formula, symmetry, case, functional, theoretical widest gap near the Fermi level [eV], theoretical gap between filled and empty levels [eV]
Ba5Bi2O2, P4/mmm, "neutral Ba vacancy (14-fold site), 36-atom cell", r2SCAN, 0.632, 0.000